| crystal | space group | functional | result |
|---|---|---|---|
| AgGe2SbTe4 | R-3m, rhombohedral | r2SCAN+rVV10 | V/N 27.2 Å3/atom |
| LaPt3Si (lanthanum platinum silicide) | P4mm, tetragonal | r²SCAN | r2SCAN logarithmically averaged phonon energy ħω_log 11.6 meV; λ_L (clean limit, r2SCAN) 56 nm; coherence length ξ of the defect-free superconductor calculated with the r2SCAN functional 255 nm; relative width of the superconducting gap distribution on the Fermi surface (r2SCAN functional) 41 %; λ × mean-squared phonon energy 171 meV² |